Calculated properties

r2SCAN gives the (10-2) surface of La6Rh3Au (P21/m) a specific surface energy of 0.56 J/m^2.

r2SCAN predicts that the (100) surface plane of TiAuAl₂ (No. 123) has a specific surface energy of 1.83 J/m^2.